[r2SCAN+rVV10 shifted to the HSE06 gap] orthorhombic CsYCdTe₃ in Cmcm, no. 63: na(589 nm) = 2.87, refractive index nb at 589 nm = 2.63, refractive index nc at 589 nm = 2.87
[r2SCAN] tetragonal CePdGeH in P4/nmm, no. 129: Ce 5d partial density of states at the Fermi level per eV per Ce atom = 0.56, Ce 4f partial density of states at the Fermi level per eV per Ce atom = 0.84, Pd 4d partial density of states at the Fermi level per eV per Pd atom = 0.41, Ge 4s partial density of states at the Fermi level per eV per Ge atom = 0.025, Ge 4p partial density of states at the Fermi level per eV per Ge atom = 0.49, H 1s partial density of states at the Fermi level per eV per H atom = 0.018